hexagonal La2O3 (space group P-3m1), Hf on La's site next to Y on La's site, charge 0, spin 1/2, about C1 symmetry, nucleus: La with 7 O at 2.34 to 2.67 Å, 6.59 Å from the atom with the most spin
functional: hybrid DFT (HSE06)
remark: the isotropic part lacks core polarization
¹³⁹La isotropic hyperfine coupling constant: 19.1 MHz
anisotropic ¹³⁹La hyperfine coupling constant b (A∥ = a + 2b): -0.46 MHz

Ruddlesden-Popper Sr4Hf3O10, (001) film at +2% biaxial strain, space group P21/c, the ideal Ruddlesden-Popper cell's axes a ≤ b
functional: DFT-LDA
remark: not checked against measurements; the Ruddlesden-Popper cell can't hold tilts that may lower it
unit-cell dimension a: 4.125 Å
b-axis length: 4.125 Å
cell parameter along the c axis: 28.209 Å
Vf.u.: 239.94 Å³
average bond angle at the anions bridging octahedra: 158.4 degrees
max. cell-angle deviation from 90°: 0.3 degrees

diamond cubic silicon (space group No. 227), gold–selenium defect pair (Au_Si–Se_Si), charge +2, spin 1/2, about Cs symmetry, nucleus: Si with 4 Si at 2.34 to 2.37 Å, 6.08 Å from the atom with the most spin, mean of 2 alike
functional: r2SCAN on HSE06 geometries
N↑ − N↓ in the atom's Voronoi cell: 0.034 electrons

amorphous In-Ga-Zn oxide (In:Ga:Zn = 2:1:3), O atom (bonded to 1 In, 2 Ga and 1 Zn; 3.56 Å from the defect) at an O vacancy (charge +2; the missing O was bonded to 1 In, 1 Ga and 2 Zn; nearest metals Zn at 2.1 Å, Zn at 2.3 Å, In at 2.4 Å, Ga at 2.4 Å and Zn at 3.3 Å)
functional: DFT (r2SCAN)
remark: such values missed their lab check; a learned potential made the glass
oxygen-17 quadrupolar coupling C_Q: 2.25 MHz
quadrupole asymmetry parameter η: 0.64

gaseous Ag3(C5BrF6N2)3 (C5BrF6N2 has SMILES FC(F)(F)c1n[n-]c(C(F)(F)F)c1Br), from the crystal with space group Pbca, 8 formula units per primitive cell
functional: rev-vdW-DF2
total dipole moment: 0.03 D
average silver–nitrogen bond length: 2.079 Å

wurtzite zinc(II) oxide, sulfur–vacancy defect pair (S_O–Vac_Zn), Cs geometry, charge q = -2
functional: HSE06 at r2SCAN's lattice
average S–Zn bond length over 3 bonds to the defect S: 2.247 Å

clean GaAs(110) slab, Ga atom (in C4H10Ga; bonded to 2 C, and to 2 As of the surface) of reacted GaEt3 (split into C4H10Ga (on As) and C2H5 (on Ga)), coverage 0.74 × 10¹⁴ cm⁻²
functional: r2SCAN+rVV10
remark: other products may be lower
minimum Ga–C bond length: 1.97 Å
longest Ga–C bond: 1.98 Å
distance from Ga to the nearest surface As atom: 2.54 Å
longest Ga–As(surf) bond length: 2.80 Å
height z (z = 0 at the top heavy atom of the adsorbate-free surface): 1.6 Å

wurtzite gallium(III) nitride (space group No. 186), aluminum–lithium defect pair (Al_Ga–Li_Ga), in the q = -2 charge state
functional: DFT (r2SCAN)
mean Bader charge per atom for 2 Ga atoms lying 3.5 Å from the defect center: 1.60 e
Bader partial charge q on one gallium atom lying 4.2 Å from the defect center: 1.60 e

bixbyite yttrium(III) oxide, vacancy–vacancy defect pair (Vac_O–Vac_Y), charge -2, spin 1/2, on the Y site with 6 O at a mean 2.28 Å, about C1 symmetry, nucleus: Y with 5 O at 2.11 to 2.34 Å, 3.7 Å from the atom with the most spin
functional: r2SCAN on HSE06 geometries
N↑ − N↓ in the atom's Voronoi cell: 0.134 electrons

3C-silicon carbide (space group No. 216), substitutional zinc impurity at the silicon site, 3C polytype, charge +1, spin 3/2, about Td symmetry, nucleus: Si with 4 C at 1.87 to 1.89 Å, 1.87 Å from the atom with the most spin, mean of 12 alike
functional: DD-PBE0 on HSE06 geometries
remark: the isotropic part lacks core polarization
Fermi-contact hyperfine coupling a for silicon-29: 6.85 MHz
²⁹Si dipolar hyperfine coupling T (A∥ = a_iso + 2T): -0.54 MHz

the reaction CH2C* → CH2* + C* on Si/Ti-terminated Ti5Si3(0001)
functional: rev-vdW-DF2
remark: this method missed its lab check; the program warned about an electronic state; an adsorbed atom has sunk below the surface
intrinsic activation energy of the surface step, from the adsorbed reactant: 0.14 eV

amorphous SiOCN with 11% H (modelled as Si40O40N18C10H14), reaction Si-C + H2S → Si-SH + H-C of one molecule with one Si-C bond, at one 1.88 Å bond picked as typical, with the attacked Si bonded to 2 O, 1 N and 1 C, and the leaving C to 4 Si at angles of 105°, 111° and 122° to the bond
functional: r2SCAN+rVV10
remark: the glass is a bond-switching model
computed HOMO–LUMO gap at Γ of the initial molecule-free cell: 4.89 eV
computed zone-centre energy gap of the cell before the neighbouring molecule reacts: 4.81 eV
computed E_LUMO − E_HOMO at Γ for the TS cell: 3.46 eV
computed HOMO–LUMO gap of the product cell at Γ: 4.65 eV

loss of one H atom from adsorbed Ir(CH₂CHCH₂)₃ to the Ir(211) surface, leaving Ir(CH₂CHCH₂)₂(CH₂CCH₂)* and H*, at a CH₂CHCH₂ precoverage of 2.2 per nm², slab cell with a surface area of 1.82 nm²
functional: optB88-vdW//rev-vdW-DF2
remark: the same calculation in rev-vdW-DF2 missed its lab check on clean surfaces' barriers
intrinsic activation energy of the surface step, from the adsorbed reactant: 0.73 eV
Ea,app (from the gas-phase reactant): -1.76 eV
ΔΔE_TS (covered − clean, each vs. gas phase): 2.21 eV

O-vacancy defect near the interface between Al₂SiO₅ and GaN(0001), GaN(0001̄) N-face/amorphous Al₂SiO₅, interface 2, 2.5 Å into the Al₂SiO₅, site with 1 Al + 1 Si nearest neighbours
functional: HISS
remark: one site in one model; shallow levels aren't counted; a nearby site is lower; a lower state of another sort isn't counted; a lower structure may be missing
stable charge state q at EF = EV (GaN): 2 e
equilibrium charge state with EF at the conduction band edge of GaN: 0.00 e

ZrSiO4 (space group I41/amd), vanadium (V, which isn't a vacancy) on Si's site, with the pure elements as reservoirs
functional: hybrid DFT (HSE06)
remark: a hybrid suits this metal reservoir poorly; not checked against measurements
defect formation energy E^f for a mid-gap Fermi level: 1.69 eV
lowest-formation-energy charge state at midgap: 0.00 e
charge-state +1 formation energy (EF at the VB maximum): -1.50 eV
charge-state 0 formation energy (EF at the VB maximum): 1.69 eV
charge-state -1 formation energy (EF at the VB maximum): 5.81 eV
charge-state -2 formation energy (EF at the VB maximum): 12.10 eV

HfZrO4 (space group P21), Gd on Hf's site, an ordered alloy
functional: r2SCAN with HSE06 band edges + a polaron self-interaction correction
remark: a charge may not be stable; such peaks were too low in GaN; this method missed its lab check on levels
peak emission energy Eem for electron capture at charge 0 (if radiative): 3.85 eV

gas-phase ligand-exchange reaction NiCl₂ + GeH₄ → NiHCl + GeH₃Cl
functional: transition-state theory with Eckart tunneling on CCSD(T)//ωB97X-D3(BJ)
remark: not checked against measurements; its basis overbinds saddles with such heavy atoms, so the barrier is probably too low
log₁₀[k∞(100 °C)/(cm³ molec⁻¹ s⁻¹)]: -21.9
log₁₀[k∞(200 °C)/(cm³ molec⁻¹ s⁻¹)]: -19.8
log₁₀[k∞(300 °C)/(cm³ molec⁻¹ s⁻¹)]: -18.3
log₁₀[k∞(400 °C)/(cm³ molec⁻¹ s⁻¹)]: -17.3

AgCl (100), reaction Ag* + Cl* + pyridine(g) → Ag vacancy + AgCl(py)(g) (py = pyridine) at a top Ag atom (originally bonded to 4 Cl), 1.81 nm² slab cell
functional: rev-vdW-DF2//r2SCAN+rVV10
remark: not checked against measurements; the whole slab distorted, so it may not be the real surface
net reaction energy per atom removed: 0.91 eV

bixbyite dysprosium(III) oxide, substitutional niobium impurity at the dysprosium site, 8a site, CN = 6 (O), d_avg = 2.28 Å
functional: G0W0 from r2SCAN + r2SCAN relaxation energies
remark: less sure for a partly filled d or f shell; the host's gap may be too narrow; not converged with the cell's size; not checked against measurements
(2+/1+) level relative to the valence band maximum: 3.70 eV

Al replacing Zr near the interface of an amorphous ZrO₂ layer on amorphous Al₂O₃, site in the amorphous ZrO₂ film, 4.7 Å off interface 1, CN = 6 (O)
functional: HISS
remark: one site in one model; involves a charge at which the stack's own anions bond to each other; not converged with the cell's size; the same calculation in HSE06 missed its lab check
thermodynamic transition level ε(+1/-1) relative to the valence band maximum of amorphous ZrO₂: 1.60 eV

gas-phase ligand-exchange reaction ScBr₃ + Al(C₂H₅)₃ → Sc(C₂H₅)Br₂ + Al(C₂H₅)₂Br
functional: collision-limit rate theory on PBE0-D3(BJ)//ωB97X-D3(BJ)
remark: not checked against measurements; no saddle was found, and the real rate may be far lower; the pair may be trapped as a complex
log10 of an upper bound on the high-pressure-limit rate coefficient in cm³ molecule⁻¹ s⁻¹ at 100 °C: -11.3
log10 of an upper bound on the high-pressure-limit rate coefficient in cm³ molecule⁻¹ s⁻¹ at 200 °C: -10.7
log10 of an upper bound on the high-pressure-limit rate coefficient in cm³ molecule⁻¹ s⁻¹ at 300 °C: -10.3
log10 of an upper bound on the high-pressure-limit rate coefficient in cm³ molecule⁻¹ s⁻¹ at 400 °C: -10.1

a Si vacancy near the interface of pseudomorphic Ge on Si(001), 2.1 Å into the Si from interface 1, at a site bonded to 4 Si
functional: TASK
remark: one site in one model; shallow levels aren't counted; the defect moves or rebonds away from this site; a nearby site is lower
ground-state charge state in the p-type limit (EF at the Ge VBM): -1 e
charge state of lowest formation energy at the Ge conduction band minimum: -2 e

Pca2₁ Hf₀.₅Zr₀.₅O₂ with Y on 9.38% and V on 9.38% of the cation sites, 0 GPa, one Hf₁₃Zr₁₃Y₃V₃O₆₄ quasirandom supercell, spatially uniform +P to −P switching, cross-plane oxygen motion through Pbcm
functional: r2SCAN+rVV10
remark: not checked against measurements; the polar phase is strongly distorted
ΔEsw (switching barrier): 107.7 meV per formula unit
energy of the polarization-reversed state with respect to the starting state, for a fixed dopant arrangement: 13.0 meV per formula unit
half of the polarisation reversal 2P_s along the c-axis: 82.0 μC/cm2

m-zirconium oxide, substitutional carbon impurity at the oxygen site, at the O site with 3 Zr neighbors (average distance 2.09 Å), spin moment 1 μB in the +5 charge state and 0 μB in the +4 charge state, with the +4 charge state in a metastable structure
functional: DFT (r2SCAN)
remark: it has rearranged away from the named sites; one charge is never the lowest (negative U); such values missed their lab check
energy released on relaxing charge state +5 from the equilibrium geometry of charge state +4 to its own: 1.59 eV
HR factor, q = +5, starting at the q = +4 geometry: 41
1D effective phonon energy ħΩ, charge +5, +5/+4 CCD: 35 meV
energy released on relaxing charge state +4 from the equilibrium geometry of charge state +5 to its own: 1.51 eV
HR factor, q = +4, starting at the q = +5 geometry: 31
1D effective phonon energy ħΩ, charge +4, +5/+4 CCD: 45 meV